When a neutral native niobium interstitial in monoclinic NbSeBr3 [P2/c, No. 13] (40-atom supercell) is calculated with r²SCAN+D3(BJ), the largest displacement of a host atom is 0.296 Å.
When a neutral native arsenic interstitial in tetragonal Cu6CaAs2 [P4/mmm, No. 123] (36-atom supercell) is calculated with DFT (r2SCAN), the largest displacement of a host atom is 1.285 Å.
We ran DFT (PBEsol) on neutral interstitial krypton in trigonal Mg2EuSb2 [P-3m1, No. 164] (30-atom supercell) and found that its largest displacement of a host atom is 0.090 Å.
We ran DFT (r2SCAN) on a neutral Sc interstitial in Sc5In2Al [I4/mmm] (32-atom cell) and found that its largest displacement of a host atom is 3.039 Å.
When a neutral native lanthanum interstitial in orthorhombic ZnPd4La [Cmmm, No. 65] (36-atom supercell) is calculated with DFT (r2SCAN), the largest displacement of a host atom is 1.632 Å.
When neutral interstitial oxygen in tetragonal ordered Cd0.5Zn0.5S [P-4m2, No. 115] (32-atom supercell) is calculated with DFT (r2SCAN), the largest displacement of a host atom is 0.688 Å.
We ran DFT (r2SCAN) on a neutral arsenic-site vacancy (next to 3 Ga and 1 In) in triclinic ordered In0.5Ga0.5As0.5Sb0.5 [P1, No. 1] (32-atom supercell) and found that its largest displacement of a host atom is 2.646 Å.
When a neutral fluorine-site vacancy (next to 1 Cr) in weberite-type CrNiNa2F7 (44-atom supercell) is calculated with DFT (r2SCAN) (remark: not the ground state), the largest displacement of a host atom is 0.370 Å.